DFT results

the aqueous cleavage of the B-N bond of B(OH)2-NHB(NH2)2 (a cluster model of boron nitride) by F⁻ (3 additional explicit waters, etchant concentration 1 mol/L, associative mechanism, alternative to the lowest-energy path located) was studied in DLPNO-CCSD(T)/CBS//B3LYP-D4 plus ωB97M-V/SMD solvation (remark: this method missed its lab check), where its ΔG‡ at 25 °C (maximum rise in G from the reactants or any prior minimum) equals 84.6 kJ mol⁻¹.

Within r²SCAN+rVV10, an unsupported 4-cation-layer (100) slab cleaved from ferroelectric o-Hf$_{0.5}$Zr$_{0.5}$O$_2$ (Pca21) (spontaneous polarization along c, Hf and Zr on alternating atomic planes, 2:1 F-for-O exchange, 2 O replaced per 26 Å² of each surface) (remark: the same calculation in HSE06 missed its lab check; the k-mesh can miss a band edge) is found to have an ionisation potential from the bulk valence band maximum at the positively polarised face of 9.40 eV and an ionisation potential from the bulk valence band maximum at the negatively polarised face of 9.44 eV.

the Σ = 17 [001](410) symmetrical tilt boundary in diamond cubic silicon was studied in r2SCAN (remark: not checked against measurements), where its interfacial energy of the grain boundary equals 0.677 J/m2 and its grain boundary expansion (excess volume per unit area) equals 0.08 Å.

Within HSE06 on r²SCAN geometries, an O atom (bonded to 1 In, 1 Ga and 1 Zn; 1.59 Å from the defect) at an O vacancy holding two H (charge +2; as one H on metal and a hydroxyl; the missing O was bonded to 2 In, 1 Ga and 1 Zn; nearest metals Ga at 2.0 Å, In at 2.2 Å, Zn at 2.5 Å, In at 2.5 Å and Zn at 3.2 Å) in non-crystalline InGaZnO$_4$ (remark: such values missed their lab check; a learned potential made the glass; the sign means little, as η is near 1) is found to have a ¹⁷O quadrupolar coupling constant C_Q of -3.87 MHz.

C at the Σ13 (510)[001] symmetric tilt grain boundary in bcc Mo (interstitial, 3.95 solute atoms per nm²) was studied in r2SCAN, where its nearest-neighbour C–Mo spacing (minimum) equals 2.19 Å, its Bader charge q$_B$ of the C impurity equals -1.49 e and its change in grain boundary normal expansion with respect to the clean boundary equals 0.07 Å.

the product complex of the gas-phase ligand exchange Ir(acac)(CO)2 + SiCl4 → IrCl(CO)2 + SiCl3OC(CH3)(CHC(CH3)(O)) (singlet; acac: acetylacetonate) was studied in ωB97X-D3(BJ), where its ΔS with respect to the free reactants at 298 K and 1 bar equals -168.0 J/(mol K), its Ir–Cl distance for the extra bond between the two reactants equals 2.37 Å, its bond order (Mayer) of the additional Ir···Cl bonding interaction between the reactants equals 0.51 and its net Hirshfeld charge on the first reactant moiety equals 0.21 e.

Within r2SCAN, the (32$\bar{5}$2) boundary between twin-related grains of WC-type MoP is found to have a nearest-neighbor Mo-Mo distance (shortest) of 2.72 Å, a nearest-neighbour Mo–P spacing (minimum) of 2.30 Å and a nearest-neighbor P-P distance (shortest) of 2.68 Å.

interstitial O at the coincidence interface of C54 TiSi2(001) with Ru(0001) (one solute per 0.79 nm² of interface, 1:3 commensurate surface cells, twist angle 29.9°, in-plane strains of 2% and 1.4% in Ru, axes chosen so that a < b < c) was studied in PBEsol (remark: not checked against measurements; an idealized interface, with no sites tried inside the Ru), where its lowest segregation energy relative to an interstitial site in bulk TiSi$_2$ (negative = favored) equals -0.57 eV.

wurtzite-structure Al$_{0.67}$Sc$_{0.33}$N with 4.17% of its cation sites occupied by Y (unstressed, disorder represented by a single Al$_{30}$Sc$_{16}$Y$_2$N$_{48}$ quasirandom cell) was studied in HSE06 (remark: the same calculation in r2SCAN+rVV10 missed its lab check), where its ion-clamped dielectric constant perpendicular to c equals 4.83 and its ε$_∞$,∥ equals 5.04.

A Hf atom (in ClH2HfO2; bonded to 2 O and Cl, and to 2 O of the surface) of the adsorbed product of the step O-HfCl2(OH)* + H2O → O-HfCl(OH)2* + HCl (earlier: HfCl4 binds at O-H and loses Cl as HCl, then H2O replaces the grafted group's Cl with OH, releasing HCl) on α-cristobalite SiO$_2$(101) slab with single (Q3) silanols at a coverage of 4.9 nm⁻² (θ = 0.61 nm⁻²) was studied in r²SCAN ΔSCF on r²SCAN+rVV10 geometries (remark: its lab check passed, but had no case like this; its calibration, in a metal, may not carry over; the product may have lower forms; less sure for a transition metal in a compound), where its Hf 4f7/2 core ionization energy (relative to the vacuum level of the surface with no adsorbate, calibrated using one experimental peak) equals 23.12 eV.

SnNb$_3$S$_6$ (space group P6$_3$/mcm) (r2SCAN-relaxed structure) was studied in r²SCAN+SOC + Boltzmann transport with a constant relaxation time (remark: the same calculation in r2SCAN missed its lab check on Hall coefficients for a constant mean free path; so anisotropic that a polycrystal's value can lie far from the mean; numerically unsure, as it hardly conducts in one direction), where its ordinary Hall effect (OHE) coefficient in a weak a-axis magnetic field at 295 K (negative for electrons) equals 8.11 ×10⁻¹⁰ m³/C, its low-field ordinary Hall coefficient R$_H$ at 295 K for B ∥ c equals 14.0 ×10⁻¹⁰ m³/C and its 295 K ordinary Hall coeff. (low field, avg. over directions, − for electrons, + for holes) equals 10.1 ×10⁻¹⁰ m³/C.

An In atom (neighbours O at 2.14, 2.16, 2.17, 2.18, 2.18 and 2.39 Å; nearest metal Ga at 3.02 Å; 5.08 Å from the defect) at an O vacancy (charge +1; the missing O was bonded to 3 In; nearest metals In at 1.7 Å, In at 2.2 Å, In at 2.3 Å, In at 3.2 Å and In at 3.6 Å) in amorphous In-Ga-Zn oxide (In:Ga:Zn = 10:1:1) was studied in LAK on r²SCAN geometries (remark: a learned potential made the glass; this form is never the stable one in HSE06), where its N$_s$↑ − N$_s$↓ in the atom's PAW sphere equals 0.002 electrons, its n$_p$↑ − n$_p$↓ within the atomic PAW sphere equals 0.001 electrons and its local d spin magnetization in the PAW sphere equals 0.001 electrons.

Within rev-vdW-DF2, the reaction Si3H8* + I* → SiH3SiH2SiH2* + HI* on Si-terminated TaSi2(10-12) (remark: this method missed its lab check; the surface itself rearranges; only an estimate, as no saddle converged) is found to have an E$_{act}$ vs. separately adsorbed reactants of 1.01 eV.

Within HSE06, a Se$_{\mathrm{S}}$ center in 2H-MoS$_2$ (space group P6$_3$/mmc) (each chemical potential set to the energy per atom of the pure element) (remark: not checked against measurements) is found to have an energy of defect formation with the Fermi level at the gap centre of 0.31 eV, an equilibrium charge state for a mid-gap Fermi level of 0.00 e and a charge-state 0 formation energy (E$_F$ at the VB maximum) of 0.31 eV.

polar orthorhombic (Pca21) ZrO2 with Sc on 3.12% of the cation sites and Cl on 1.56% of the anion sites (stress-free, one quasi-random Zr31ScO63Cl cell) was studied in HSE06 (remark: not checked against measurements), where its unit-cell edge length a equals 5.283 Å, its b lattice parameter equals 5.070 Å and its lattice parameter c equals 5.095 Å.

a single Ir adatom on W(110) under 3% of biaxial tension was studied in RPBE (remark: not checked against measurements), where its minimum activation energy for surface diffusion by hopping equals 0.779 eV.

The reaction O-H* + Hf(NMe2)4 → O-Hf(NMe2)3* + HNMe2 (Hf(NMe2)4 = tetrakis(dimethylamido)hafnium) at a full inhibitor layer of butylphosphonic acid (bound by BuPO3H2 + OH* → PC4H10O3* + H2O; 5.4 per nm²) on non-crystalline Al$_2$O$_3$ with 7.2 surface OH groups per square nanometer (A = 1.11 nm², P = 10 Pa) was studied in transition-state theory on optB88-vdW//r²SCAN+rVV10 (remark: not checked against measurements; from a constrained structure, not a true saddle; one patch of a glass that a learned potential made; the final products' energy is unknown; the reference layer relaxed to a lower form; the slab has a lower form; with estimated vibrations), where its log10 of the site-normalised net rate (s⁻¹) at 150 °C, parallel reactions not considered equals -174.1, its log10 of the site-normalised net rate (s⁻¹) at 250 °C, parallel reactions not considered equals -141.9 and its log10 of the site-normalised net rate (s⁻¹) at 350 °C, parallel reactions not considered equals -119.9.

Within rev-vdW-DF2, the reaction Al(CH3CH(CH2)CH3)2(CH3)* → Al(CH3CH(CH2)CH3)2* + CH3* on Al-terminated Al3Ti(110) (remark: this method puts whole depositions too far uphill) is found to have a ΔE$_r$ (each adsorbed species calculated separately) of -0.25 eV.

Within ωB97M-V/SMD//B3LYP-D4, wet-chemical Si-H bond oxidation by aqueous H$_2$O$_2$ in a Si(GeH$_3$)$_2$(OH)-H cluster representing SiGe (explicit solvation by 3 extra waters, 1 molar etchant, oxidation in more than one elementary step) (remark: this method missed its lab check) is found to have a ΔG‡ at 25 °C (maximum rise in G from the reactants or any prior minimum) of 118.0 kJ mol⁻¹, a common logarithm of the transition-state theory (TST) rate per bond per second in 1 molar etchant at 25 °C of -7.9 and a per-bond log_10(k$_{TST}$/L mol⁻¹ s⁻¹) at 25 °C in the dilute limit of -7.9.

Within rev-vdW-DF2, the reaction Ni(CH3CH(CH3)NCHCHNC(CH3)CH3)(iPr-dad)* → Ni(iPr-dad)* + CH3CH(CH3)NCHCHNC(CH3)CH3* on Ni/Si-terminated NiSi(111) (iPr-dad: 1,4-diisopropyl-1,4-diazabutadiene) (remark: this method puts whole depositions too far uphill; the surface itself rearranges) is found to have a ΔE$_r$ (each adsorbed species calculated separately) of -1.55 eV.

Within r²SCAN ΔSCF, an O atom (neighbours Zn at 1.96 Å (which has 4 O), Zn at 1.99 Å (4 O), In at 2.20 Å (5 O), In at 2.26 Å (6 O)) in amorphous oxide of In and Zn in the atomic ratio 1:2 (undefected host, quenched structure no. 2) (remark: not checked against measurements; a learned potential made the glass) is found to have a XPS chemical shift ΔE$_b$ of the O 1s level relative to its mean in the defect-free film of 0.18 eV.

Within r²SCAN+rVV10, an isolated slab with 6 metal-atom layers built from bulk P21/c ZrO$_2$ in the (001) orientation (after adsorption of 1 NH$_3$ per 27 Å² on each of the two surfaces) (remark: not checked against measurements; sensitive to the arrangement of H; the k-mesh can miss a band edge) is found to have an E$_{vac}$ − E$_{CBM}$(bulk) averaged over both faces of 2.37 eV.

Within rev-vdW-DF2, the (201) PdAl surface (space group P2$_1$3) (outer planes as cut: Al/Al/Pd/Pd at depths of 0.0/0.3/0.5/0.7 Å) (remark: not checked against measurements) is found to have a surface energy per unit area of 2.02 J/m2.

the [010] symmetric tilt grain boundary with (307) boundary plane in C11b MoSi$_2$ was studied in r2SCAN, where its distance from the centre of the largest interstitial void to the nearest atomic nucleus equals 2.10 Å.

A Cl atom (in Cl3Hf; bonded to Hf, and to Zn of the surface) of reacted HfCl4 (split into Cl3Hf (on F, O and Zn) and Cl (on Zn)) on fluorinated wurtzite ZnO(10-10), with 11.9 F per nm² (θ = 0.75 nm⁻²) was studied in r²SCAN on r²SCAN+rVV10 geometries (remark: the surface is metastable, as it has a lower form; other products may be lower), where its ground-state Bader charge of Cl equals -0.60 e, its atoms-in-molecules (AIM) charge on Cl with the core vacancy present and its charge counted equals 0.07 e and its increase in the adsorbate's Bader electron population with the core hole (an overestimate of the charge transfer) equals 0.22.

An O atom (bonded to 2 In and 2 Ga at 1.86 to 2.55 Å) in amorphous oxide of In and Ga in the atomic ratio 3:1 (undefected host, quenched structure no. 2) was studied in r2SCAN (remark: such values missed their lab check; a learned potential made the glass), where its ¹⁷O quadrupolar coupling constant C_Q equals 4.60 MHz and its η (EFG) equals 0.66.

CH$_3$CO* ⟶ CH$_2$CO* + H* at the Si-terminated (011) facet of IrSi (lattice constants b < a < c) was studied in harmonic transition-state theory on rev-vdW-DF2 (remark: this method missed its lab check on barriers), where its log10(k$_f$/s⁻¹) at 200 °C equals 2.4, its log10(k$_f$/s⁻¹) at 300 °C equals 4.2, its log10(k$_f$/s⁻¹) at 400 °C equals 5.4 and its common logarithm of the rate constant of the back reaction in s⁻¹ per site, at 300 °C and unit coverages equals 6.6.

stepped Cu(100) with a single Cu adatom and a close-packed step having Si at every second edge position was studied in transition-state theory on r²SCAN+rVV10 (remark: this method missed its lab check on barriers; the added element's arrangement is assumed; the prefactor is assumed, and may be tenfold off), where its single-path rate of adatom descent at the step via atomic exchange at 25 °C equals 5400 s⁻¹, its single-path rate of adatom descent at the step via atomic exchange at 100 °C equals 320000 s⁻¹, its single-path rate of adatom descent at the step via atomic exchange at 250 °C equals 3.4e+07 s⁻¹ and its single-path rate of adatom descent at the step via atomic exchange at 400 °C equals 4.5e+08 s⁻¹.

the gas-phase reaction Ti(allyl)Cl3 → TiCl3 + allyl was studied in r²SCAN-D4//PBE0-D3(BJ) (remark: not checked against measurements), where its bond dissociation enthalpy, ΔH_298 equals 179.1 kJ mol⁻¹.

Within vdW-DF2, atomic H adsorbed on TiN(111), with a full layer of NH in the places of the next N (θ = 1.08 nm⁻²) (remark: not checked against measurements; an idealized termination) is found to have an electronic adsorption energy ΔE$_{ads}$, exothermic negative of -2.01 eV and an adsorption energy using one-half the total energy of free H$_2$ as the zero of 0.44 eV.

SrCd$_2$ (space group Imma) (r2SCAN-optimized geometry with lattice parameters a < b < c) was studied in r²SCAN+SOC, where its Sharvin conductance per unit area through the (001) plane equals 0.347 ×10¹⁵ S/m², its Sharvin conductance per unit area through the (100) plane equals 0.364 ×10¹⁵ S/m², its Sharvin conductance per unit area through the (010) plane equals 0.338 ×10¹⁵ S/m², its Sharvin conductance per unit area through the (110) plane equals 0.357 ×10¹⁵ S/m², its Sharvin conductance per unit area through the (101) plane equals 0.368 ×10¹⁵ S/m² and its Sharvin conductance per unit area through the (011) plane equals 0.347 ×10¹⁵ S/m².

Within HSE06-D3(BJ)//r²SCAN+rVV10, the reaction Fe* + Hacac(g) → Fe(acac)* + H* (on O) at a top Fe atom (originally bonded to 5 O) on bare α-Fe2O3(01-12) (1.35 nm² cell) (remark: not checked against measurements) is found to have a ΔE$_{uptake}$ of the ligand of -2.11 eV.